Simulation summary

DFT (PBEsol) predicts that ZrGeTe(100) (P4/nmm) (film 5.8 angstroms in thickness) (remark: doubtful: it includes the strain energy of another functional's geometry) has an E_surf of 1.4 J/m².

DFT (PBEsol) predicts that BaCd2CTe(11-20) (P3m1) (film 6.6 angstroms in thickness) (remark: doubtful: it includes the strain energy of another functional's geometry) has an E_surf of 0.5 J/m².

PBE+D3(BJ) gives rock-salt AlN(110) (film 4.3 angstroms in thickness) (remark: doubtful: it includes the strain energy of another functional's geometry) an E_surf of 4.1 J/m².

DFT (PBEsol) predicts that IrCo(001) (C2/m) (film 17.3 angstroms in thickness) has an E_surf of 3.4 J/m².